Simulation summary

[PBEsol] manganese bismuth (MnBi) (space group No. 194), Sb_Bi center, dopant: Sb, 25%: net spin moment of the cell = 12.28 μB, largest spin moment on one atom = 3.124 μB
[vdW-DF-cx] InGa2Al3As6 (space group No. 6), Pb_Ga center (site 1 of 2), substituted fraction x = 1/4 (remark: doubtful): net spin moment of the cell = 0.000 μB, largest spin moment on one atom = 0.000 μB
[PBE] rock-salt BaS (space group Fm-3m), As substituting for S, 1 in 16 (remark: doubtful): net spin moment of the cell = 1 μB
[PBE] pyrophanite (manganese titanate), Sb_Ti center, substituted fraction x = 1/8: net spin moment of the cell = 1 μB, largest spin moment on one atom = 4.327 μB
[PBEsol] vacancy-ordered double perovskite rubidium hexachloroplatinate (space group No. 225), Se_Cl center, dopant: Se, 4.17%: net spin moment of the cell = 1 μB, largest spin moment on one atom = 0.484 μB
[HSE06] ordered In0.75Ga0.25Te0.5Se0.5 (space group No. 156), Br_Se center (next to 3 Ga), substituted fraction x = 1/8 (remark: doubtful): net spin moment of the cell = 0.000 μB, largest spin moment on one atom = 0.000 μB
[PBEsol] bismuth oxybromide (BiOBr), Sn_Bi center in a sheet, substituted fraction x = 1/8: net spin moment of the cell = 1 μB, largest spin moment on one atom = 0.345 μB
[PBEsol] Ga3AlO6 (space group R3), Ge substituting for Ga (site 2 of 3), 16.7% Ge (remark: doubtful): net spin moment of the cell = 0.440 μB, largest spin moment on one atom = 0.096 μB